DFT results

| Crystal | Case | Functional | Remark | Result |
|---|---|---|---|---|
| indium gallium oxide (amorphous, 1 In per 1 Ga) | Ga atom (bonded to 5 O at 1.82 to 2.09 Å), undefected host, quenched structure no. 8 | r²SCAN | such values missed their lab check; a learned potential made the glass | quadrupole interaction constant C_Q of the ⁷¹Ga nucleus -14.2 MHz; ηQ 0.28 |
| non-crystalline In–Ga–Zn oxide with [In]:[Ga]:[Zn] = 1:3:2 | Ga atom (bonded to 4 O at 1.83 to 1.88 Å), undefected host, quenched structure no. 8 | HSE06 on r2SCAN geometries | such values missed their lab check; a learned potential made the glass | quadrupole interaction constant C_Q of the ⁷¹Ga nucleus 11.7 MHz |
| non-crystalline In–Ga–Zn oxide with [In]:[Ga]:[Zn] = 1:3:6 | Ga atom (bonded to 4 O; 2.89 Å from the defect) at interstitial H (charge -1; as H on metal; nearest metals Zn at 1.6 Å, Zn at 1.9 Å, Zn at 2.7 Å, Ga at 2.9 Å and Zn at 3.3 Å) | LAK on r2SCAN geometries | such values missed their lab check; a learned potential made the glass; usually not the lowest form at this charge; includes a lasting rearrangement of the glass | quadrupole interaction constant C_Q of the ⁷¹Ga nucleus 16.6 MHz |
| amorphous In-Ga oxide (In:Ga = 1:5) | Ga atom (bonded to 4 O; 3.44 Å from the defect) at interstitial H (charge -1; as a hydroxyl; nearest metals Ga at 2.6 Å, In at 2.7 Å, Ga at 2.8 Å, Ga at 3.1 Å and Ga at 3.2 Å) | LAK on r2SCAN geometries | such values missed their lab check; a learned potential made the glass; metals trap two of the electrons, and in HSE06 such forms are almost never as stable as charge +1; includes a lasting rearrangement of the glass; the sign means little, as η is near 1 | quadrupole interaction constant C_Q of the ⁷¹Ga nucleus -11.9 MHz |
| non-crystalline In–Ga–Zn oxide with [In]:[Ga]:[Zn] = 2:1:1 | Ga atom (bonded to 4 O; 3.12 Å from the defect) at interstitial H (charge -1; as H on metal; nearest metals In at 1.8 Å, In at 2.1 Å, In at 2.8 Å, Ga at 3.1 Å and In at 3.2 Å) | r²SCAN | such values missed their lab check; a learned potential made the glass; usually not the lowest form at this charge | quadrupole interaction constant C_Q of the ⁷¹Ga nucleus 15.8 MHz; ηQ 0.32 |
| non-crystalline In–Ga–Zn oxide with [In]:[Ga]:[Zn] = 2:1:3 | Ga atom (bonded to 5 O; 3.69 Å from the defect) at interstitial H (charge -1; as H on metal; nearest metals Ga at 1.6 Å, In at 2.1 Å, In at 2.9 Å, Zn at 3.4 Å and Ga at 3.7 Å) | HSE06 on r2SCAN geometries | such values missed their lab check; a learned potential made the glass; usually not the lowest form at this charge; includes a lasting rearrangement of the glass | quadrupole interaction constant C_Q of the ⁷¹Ga nucleus 13.1 MHz |
| gallium zinc oxide (amorphous, 5 Ga per 1 Zn) | Ga atom (bonded to 4 O at 1.84 to 1.86 Å), undefected host, quenched structure no. 7 | HSE06 on r2SCAN geometries | such values missed their lab check; a learned potential made the glass | quadrupole interaction constant C_Q of the ⁷¹Ga nucleus -19.3 MHz |
| amorphous InGaZnO4 of low density (5.24 g/cm³) | Ga atom (with a share of the trapped electrons; neighbours O at 1.86, 1.88 and 1.89 Å; nearest metal Zn at 2.59 Å; 1.56 Å from the defect) at an O vacancy with one H 2.4 Å away (charge -1; as H on metal; the missing O was bonded to 1 Ga and 2 Zn; the metals nearest to the vacant site are Zn at 1.5 Å, Ga at 1.6 Å, Zn at 1.6 Å, Zn at 3.5 Å and Ga at 3.6 Å) | LAK on r2SCAN geometries | such values missed their lab check; a learned potential made the glass; metals trap two of the electrons, and in HSE06 such forms are almost never as stable as charge +1 | quadrupole interaction constant C_Q of the ⁷¹Ga nucleus -9.7 MHz; ηQ 0.77 |